First-principles data

formula & space group & theory & remark & energy relative to the P21/c order [meV/atom] \\
\hline
SnGeSe2 & Pmn21 & rMS-RPBEl & doubtful: it includes the strain energy of another functional's geometry & 3.224 \\